First-principles data

Formula; Space group; Theory; Film k at 365 nm; Index of refraction of the film at 365 nm
Cu2ZrAl; #123; r²SCAN, with independent particles; 2.77; 2.58
NaNi(SO4)F; #15; r²SCAN+U with the gap of HSE06, with independent particles; 0.00; 1.65
ErRu2IrB2; #65; r²SCAN, with independent particles; 2.67; 2.89
Ag3NbTe4; #215; r²SCAN+rVV10 with the gap of HSE06, with independent particles; 1.20; 2.53
HfTaFe4; P-3m1; r²SCAN+rVV10, with independent particles; 2.90; 2.52
GdTaB4; #55; r²SCAN, with independent particles; 2.22; 2.80
Sm8Sb3O8; #12; r²SCAN, with independent particles; 1.06; 2.93
orthorhombic CaMoO3; -; r²SCAN+U with the gap of HSE06, with independent particles; 0.36; 2.68